Calculated properties

Task: estimate the rev-vdW-DF2 result for C in place of one Rh atom 4.3 Å below the Rh(111) surface (C relaxes off the site) (remark: this method missed its lab check on pure metals).
Answer: substitution energy E<sub>subst</sub> with CH<sub>4</sub> gas minus 2 H<sub>2</sub> as the C source and solid Rh as the Rh sink 3.67 eV

Q: What does optB88-vdW//rev-vdW-DF2 give for *BH<sub>3</sub> + *Cl → *BH<sub>2</sub> + *HCl on Mo(321) (remark: not checked against measurements)?
A: The reaction energy with each species adsorbed separately is 2.16 eV.

Task: estimate the optB88-vdW//rev-vdW-DF2 result for the reaction 2 Ni(acac)2(g) + SiHCl3(g) + 15 H2(g) → Ni2Si(s) + 10 C2H4(g) + 3 HCl(g) + 8 H2O(g) (acac: acetylacetonate) (remark: this method missed its lab check, putting depositions too far uphill).
Answer: ΔE<sub>elec</sub> of reaction 2.49 eV, reaction free energy at 200 °C with each gas at 1 bar -0.02 eV, reaction free energy at 300 °C with each gas at 1 bar -0.88 eV and reaction free energy at 400 °C with each gas at 1 bar -1.68 eV

Task: estimate the ωB97M-V/C-PCM//B3LYP-D4 result for the HF<sub>2</sub>⁻-induced splitting of the Hf–O bond in a water-solvated hafnium silicate cluster (Hf(OH)<sub>3</sub>-OSi(OH)<sub>3</sub>) (plus 3 explicit H2O, etchant conc. 1 M, route beginning with attachment of the incoming group to the metal) (remark: this method missed its lab check; includes the metal's uptake of water; the metal may hold too few waters; forms with a further bridge, which can be much lower, were left out).
Answer: Gibbs energy ΔG at 25 °C of the third intermediate referenced to the separated reactants (uncleaved bond, new ligand other than water at the metal centre) -122.0 kJ/mol and relative Gibbs energy of the post-reaction complex (25 °C, separated reactants as zero) -128.6 kJ/mol

Q: What does harmonic transition-state theory on rev-vdW-DF2 give for the reaction Al(C2H5)3Br* + TiBr3* → Al(C2H5)2Br* + Ti(C2H5)Br3* on Al-terminated γ-TiAl(110) (remark: this method missed its lab check on barriers)?
A: The log10 of the forward rate constant in s⁻¹ at 200 °C, per site at unit coverages is 8.1, the log10 of the forward rate constant in s⁻¹ at 300 °C, per site at unit coverages is 8.7, the log10 of the forward rate constant in s⁻¹ at 400 °C, per site at unit coverages is 9.1 and the log₁₀(k_−1/s⁻¹), reverse step, per site with θ = 1 for each reacting adsorbate, T = 300 °C is 3.9.

Task: estimate the DD-PBE0 on HSE06 geometries result for a vacancy of Al next to a vacancy of N in wurtzite AlN (P63mc) (charge +3, spin 3/2, about Cs symmetry, nucleus: Al with 4 N at 1.89 to 1.90 Å, 2.84 Å from the atom with the most spin) (remark: a state with opposed spins is lower; the ground state is unsure; the isotropic part lacks core polarization).
Answer: ²⁷Al isotropic hyperfine coupling constant 2.51 MHz and axial part b of the aluminum-27 hyperfine interaction (A∥ = A<sub>iso</sub> + 2b) 0.19 MHz

Task: estimate the r2SCAN result for polar orthorhombic (Pca21) ZrO2 with Y on 6.25% of the cation sites and F on 3.12% of the anion sites (stress-free, one quasi-random Zr30Y2O62F2 cell, single domain, axis 1 the long one and 3 along the polarization as counted from fluorite) (remark: not checked against measurements).
Answer: elastic stiffness constant C<sub>11</sub> 341 GPa, elastic stiffness constant C<sub>22</sub> 375 GPa, elastic stiffness constant C<sub>33</sub> 370 GPa, elastic stiffness constant C<sub>23</sub> 125 GPa, elastic stiffness constant C<sub>13</sub> 100 GPa and elastic stiffness constant C<sub>12</sub> 132 GPa

Q: What does r2SCAN ΔSCF on HSE06+D3(BJ) geometries give for a Hf atom (bonded to 5 O at 2.00 to 2.08 Å and 1 Se at 3.15 Å; 1.6 Å into the amorphous HfO2 from the interface) in a stack of non-crystalline HfO<sub>2</sub> on top of a single WSe<sub>2</sub> monolayer (remark: atoms' shifts narrowly missed their lab check; one small model of the interface; the frozen core made Hf's shifts 21% too large in test molecules)?
A: The Hf 4f core-electron binding energy shift (ΔCEBE), with the a-HfO<sub>2</sub> interior average set to zero is -0.19 eV.